Simulation summary

formula  symmetry  functional  remark  E_form [eV/atom]
ScHfSnN  P6₃mc, #186  MS2  doubtful: it includes the strain energy of another functional's geometry  -1.28
W2IrNi  P4/mmm  DFT-r2SCAN  -  -0.04
Sn₃S₄Se₂  Cm, #8  DFT (LDA)  -  -0.46
Al₂Ga₂N₂PAs  Fmm2, #42  DFT-r2SCAN  -  -0.53
TaNiGe  P6̄m2, #187  WC  doubtful: it includes the strain energy of another functional's geometry  -0.32
Cd4SSe3  R-3m  rev-vdW-DF2  doubtful: it includes the strain energy of another functional's geometry  -0.51
In2NAs  Pmc21  DFT-PBEsol  -  0.03
Au₂SiTe₃  Cmc2₁, #36  DFT (LDA)  doubtful: it includes the strain energy of another functional's geometry  0.11
Au₂CuSi  P4/mmm, #123  rev-vdW-DF2  doubtful: it includes the strain energy of another functional's geometry  0.08
Sc₂Te  P3̄m1, #164  DFT (LDA)  doubtful: it includes the strain energy of another functional's geometry  -0.61
Ca₂O₂BrCl₂  C2/m, #12  DFT (LDA)  -  -2.12
NaAgS  F4̄3m, #216  mBEEF  -  -0.68